DFT results

Formula & Space group & Method & Calculated electronic band gap E$_g$ with SOC included [eV] \\
\hline
rhombohedral Pd$_3$Tl$_2$Se$_2$ (palladium thallium selenide) & R$\bar{3}$m & r²SCAN & 0.00 \\